Calculated properties

hybrid DFT (HSE06) gives Li2B2O5 (C2) a calculated least direct gap of 7.01 eV.
hybrid DFT (HSE06) gives W2MoS6 (Cm) a calculated least direct gap of 1.52 eV.
hybrid DFT (HSE06) predicts that rhombohedral GeAsTe$_3$ (R-3) has a calculated least direct gap of 0.84 eV.
hybrid DFT (HSE06) gives cubic CuLi$_4$Cl$_3$ (Pm-3m) a calculated least direct gap of 3.26 eV.
hybrid DFT (HSE06) predicts that cubic ZnRa$_2$F$_6$ (Fm-3m) has a calculated least direct gap of 7.39 eV.
hybrid DFT (HSE06) predicts that CuCdTeI (P3m1) has a calculated least direct gap of 1.93 eV, a density of 5.49 g/cm³ and an energy above competing phases of 35 meV/atom.
hybrid DFT (HSE06) gives tetragonal Pd$_2$BeS$_3$ (I-4m2) a calculated least direct gap of 1.98 eV.
hybrid DFT (HSE06) gives rhombohedral Rb2KAu3Sb2 (#166) a calculated least direct gap of 1.71 eV.
hybrid DFT (HSE06) gives tetragonal VLi$_3$S$_4$ (I-42m) a calculated least direct gap of 2.81 eV.
hybrid DFT (HSE06) predicts that BiBeHBO4(OH) (P1) has a calculated least direct gap of 5.46 eV.
r²SCAN+rVV10 predicts that cubic sodium hexafluoroniobate (Fm-3m) has a calculated least direct gap of 6.16 eV.
DFT (r2SCAN) gives Cs2AsF5 (I4mm) a calculated least direct gap of 5.30 eV.
hybrid DFT (HSE06) predicts that body-centered orthorhombic beryllium hydride has a calculated least direct gap of 6.72 eV.
r²SCAN+rVV10 predicts that tetragonal Pb$_2$TlS$_2$Cl (I4/mmm) has a calculated least direct gap of 1.45 eV.
r²SCAN+U predicts that trigonal NiZnF$_6$ (P312) has a calculated least direct gap of 2.02 eV.
hybrid DFT (HSE06) predicts that edgarbaileyite (Hg$_6$Si$_2$O$_7$) has a calculated least direct gap of 2.76 eV.
hybrid DFT (HSE06) gives rhombohedral lithium indium telluride (R-3m) a calculated least direct gap of 0.55 eV. When LiInTe2 (tetragonal, I-42d) is measured, the band gap is 1.5 eV (direct).
DFT (r2SCAN) predicts that scheelite-type sodium periodate (I4$_1$/a) has a calculated least direct gap of 2.77 eV.
hybrid DFT (HSE06) gives rhombohedral calcium nitride bromide (R-3m) a calculated least direct gap of 3.52 eV.
hybrid DFT (HSE06) predicts that CaBiBr2 (R-3m) has a calculated least direct gap of 1.10 eV.
r²SCAN+rVV10 gives Tl2(IO3)I (P-1) (no spin) a calculated least direct gap of 2.53 eV.
hybrid DFT (HSE06) predicts that Cs2HfF6 (Amm2) has a calculated least direct gap of 7.82 eV.
hybrid DFT (HSE06) gives triclinic Pd$_5$Cs$_6$Se$_{12}$ (P-1) a calculated least direct gap of 1.70 eV.
r²SCAN+rVV10 predicts that orthorhombic vanadyl hydroxide (Amm2) has a calculated least direct gap of 1.52 eV.